Calculated properties

gas-phase silylation Ru(Me-amd)2(CO)2 + SiH2Cl2 → Ru(Me-amd)(SiHCl2)(CO)2 + HMe-amd, HMe-amd: N,N'-dimethylacetamidine, Me-amd: N,N'-dimethylacetamidinate by ωB97X-V => length of the newly formed Ru–Si bond in the first product 2.27 Å, Mayer bond order of the new Ru-Si bond in the first product 1.10, Ru Hirshfeld charge (first product) 0.31 e